Simulation summary

Q: What does r2SCAN give for Y3IrB7 [Cmcm]?
A: The N_4d(E_F) of Y in states/(eV·Y atom) is 0.43, the N_5d(E_F) of Ir in states/(eV·Ir atom) is 0.36 and the N_2p(E_F) of B in states/(eV·B atom) is 0.077.